Calculated properties

According to RPA@r2SCAN, ClF2Li (space group No. 166) has a ΔHf of -1.7 eV per atom.
At the PBEsol level, cadmium germanium nitride (CdGeN2) (space group No. 122) shows a ΔHf of -0.1 eV per atom.
At the BLYP level, Pd3Se2 (space group No. 155) (remark: doubtful: it includes the strain energy of another functional's geometry) shows a ΔHf of -0.2 eV per atom.
At the r²SCAN level, SbPO4 (space group Cmcm) shows a ΔHf of -2.0 eV per atom.
At the HSE06 level, AgAu5Ga2 (space group No. 139) (remark: doubtful: it relaxed to a cell whose proportions differ from the given one's by over 8%) shows a ΔHf of -0.1 eV per atom.
At the HSE06 level, FrRb2Ag3Bi2 (space group R-3m) shows a ΔHf of -0.3 eV per atom.
At the HSE06 level, CNiTi (space group No. 189) (remark: doubtful: it includes the strain energy of another functional's geometry) shows a ΔHf of -0.4 eV per atom.
According to r2SCAN+D3(BJ)-ATM, Ac2Lu2STe5 (space group No. 8) has a ΔHf of -1.8 eV per atom.